Calculated properties

According to r2SCAN, Ba (space group Fm-3m) has a nearest neighbours (Ba–Ba) of 4.56 Å.

At the r2SCAN level, the actinium protactinium oxide AcPa₃O₈ (space group R-3m, No. 166) shows a nearest neighbours (Pa–O) of 2.19 Å and a nearest neighbours (Ac–O) of 2.52 Å.

According to r2SCAN+rVV10, Ca3Mg2Sb4 (space group C2/m) has a nearest neighbours (Mg–Sb) of 2.83 Å, a nearest neighbours (Sb–Sb) of 2.87 Å and a nearest neighbours (Ca–Sb) of 3.17 Å.

At the r2SCAN+rVV10 level, Rb₂TeI₄ (space group I4/mmm, No. 139) shows a nearest neighbours (Te–I) of 2.98 Å and a nearest neighbours (Rb–I) of 3.74 Å.

At the r2SCAN level, intermetallic Sr₃Cu₁₁ (space group Immm, No. 71) shows a nearest neighbours (Cu–Cu) of 2.42 Å and a nearest neighbours (Sr–Cu) of 2.93 Å.

At the r2SCAN level, the calcium platinum phosphide Ca₂Pt₆P (space group C2/m, No. 12) shows a nearest neighbours (Pt–P) of 2.35 Å and a nearest neighbours (Ca–Pt) of 2.91 Å.

At the r2SCAN+U level, Na3CrSiO4(CO3) (space group P21/m) shows a nearest neighbours (C–O) of 1.27 Å, a nearest neighbours (Si–O) of 1.62 Å, a nearest neighbours (Cr–O) of 1.92 Å and a nearest neighbours (Na–O) of 2.25 Å.

At the r2SCAN+rVV10 level, Tl3NbS4 (space group P-1) shows a nearest neighbours (Nb–S) of 2.27 Å and a nearest neighbours (Tl–S) of 3.04 Å.

According to r2SCAN+U+rVV10, the potassium silver manganese chloride K₃AgMnCl₆ (space group R-3c, No. 167) has a nearest neighbours (Mn–Cl) of 2.54 Å, a nearest neighbours (Ag–Cl) of 2.78 Å and a nearest neighbours (K–Cl) of 3.15 Å.

At the r2SCAN level, intermetallic YMg₂Ag₂ (space group P-3m1, No. 164) shows a nearest neighbours (Mg–Ag) of 2.70 Å and a nearest neighbours (Y–Ag) of 2.95 Å.

At the r2SCAN level, the strontium beryllium tin oxide Sr₂Be₂SnO₆ (space group R-3m, No. 166) shows a nearest neighbours (Be–O) of 1.53 Å, a nearest neighbours (Sn–O) of 2.05 Å and a nearest neighbours (Sr–O) of 2.68 Å.

According to r2SCAN+rVV10, Y₆SbAs₃Se₂ (space group C2/m, No. 12) has a nearest neighbours (Y–As) of 2.84 Å, a nearest neighbours (Y–Se) of 2.94 Å and a nearest neighbours (Y–Sb) of 3.00 Å.

At the r2SCAN+rVV10 level, the yttrium silver tin telluride Y₂Ag₃SnTe₆ (space group C2/m, No. 12) shows a nearest neighbours (Ag–Te) of 2.87 Å, a nearest neighbours (Sn–Te) of 3.07 Å and a nearest neighbours (Y–Te) of 3.07 Å.

At the r2SCAN+U level, Dy₂CuB₈O₁₆ (space group P2₁/c, No. 14) shows a nearest neighbours (B–O) of 1.34 Å, a nearest neighbours (Cu–O) of 1.96 Å and a nearest neighbours (Dy–O) of 2.28 Å.

According to r2SCAN+rVV10, C₂₄H₂₆N₄ (space group P-1, No. 2) has a nearest neighbours (C–H) of 1.08 Å, a nearest neighbours (C–C) of 1.21 Å and a nearest neighbours (C–N) of 1.34 Å.

At the r2SCAN level, intermetallic MgAl₅ (space group P1, No. 1) shows a nearest neighbours (Al–Al) of 2.79 Å and a nearest neighbours (Mg–Al) of 2.88 Å.

According to r2SCAN+U, the cobalt plutonium oxide CoPuO₄ (space group Cmmm, No. 65) has a nearest neighbours (Pu–O) of 1.91 Å and a nearest neighbours (Co–O) of 1.96 Å.

According to r2SCAN, Fr8Au5S (space group I-4) has a nearest neighbours (Fr–S) of 3.50 Å and a nearest neighbours (Fr–Au) of 3.64 Å.

At the r2SCAN+rVV10 level, ZrTeSe4 (space group C2/m) shows a nearest neighbours (Zr–Se) of 2.71 Å and a nearest neighbours (Te–Se) of 2.77 Å.

According to r2SCAN, LaGa2Al (space group Amm2) has a nearest neighbours (Al–Al) of 2.71 Å, a nearest neighbours (Ga–Al) of 2.72 Å, a nearest neighbours (Ga–Ga) of 2.75 Å and a nearest neighbours (La–Ga) of 3.17 Å.

At the r2SCAN level, the lanthanum rhodium antimonide La₂Rh₄Sb₃ (space group Cmce, No. 64) shows a nearest neighbours (Rh–Sb) of 2.67 Å and a nearest neighbours (La–Rh) of 2.92 Å.

According to r2SCAN, the lithium cobalt germanide LiCo₂Ge (space group Fm-3m, No. 225) has a nearest neighbours (Co–Ge) of 2.41 Å and a nearest neighbours (Li–Co) of 2.41 Å.

At the r2SCAN level, CaB₂S₄ (space group P2₁/c, No. 14) shows a nearest neighbours (B–S) of 1.88 Å and a nearest neighbours (Ca–S) of 2.85 Å.

At the r2SCAN+rVV10 level, the cesium platinum vanadium sulfide Cs₂PtVS₄ (space group Fddd, No. 70) shows a nearest neighbours (V–S) of 2.19 Å, a nearest neighbours (Pt–S) of 2.36 Å and a nearest neighbours (Cs–S) of 3.47 Å.

According to r2SCAN, IrPd2Pt9 (space group P4/mmm) has a nearest neighbours (Ir–Pt) of 2.75 Å, a nearest neighbours (Pt–Pt) of 2.75 Å and a nearest neighbours (Pd–Pt) of 2.77 Å.

At the r2SCAN level, the iron bismuth arsenide Fe₄BiAs₁₂ (space group Im-3, No. 204) shows a nearest neighbours (Fe–As) of 2.40 Å and a nearest neighbours (Bi–As) of 3.16 Å.

According to r2SCAN+rVV10, KVBrCl6 (space group C2) has a nearest neighbours (V–Cl) of 2.22 Å, a nearest neighbours (Br–Cl) of 2.39 Å and a nearest neighbours (K–Cl) of 3.07 Å.

According to r2SCAN+U, the barium molybdenum oxide BaMoO₃ (space group Cm, No. 8) has a nearest neighbours (Mo–O) of 1.97 Å and a nearest neighbours (Ba–O) of 2.88 Å.

According to r2SCAN, the rubidium sodium neptunium oxide Rb₂NaNpO₄ (space group P2/m, No. 10) has a nearest neighbours (Np–O) of 1.98 Å, a nearest neighbours (Na–O) of 2.43 Å and a nearest neighbours (Rb–O) of 2.77 Å.

According to r2SCAN+rVV10, the cesium sodium indium bromide CsNa₂InBr₆ (space group R3, No. 146) has a nearest neighbours (In–Br) of 2.71 Å, a nearest neighbours (Na–Br) of 2.89 Å and a nearest neighbours (Cs–Br) of 3.43 Å.

At the r2SCAN level, the silver telluride Ag₄Te (space group I4/m, No. 87) shows a nearest neighbours (Ag–Ag) of 2.88 Å and a nearest neighbours (Ag–Te) of 3.08 Å.

At the r2SCAN+rVV10 level, N2S3O (space group Cc) shows a nearest neighbours (S–O) of 1.48 Å and a nearest neighbours (N–S) of 1.56 Å.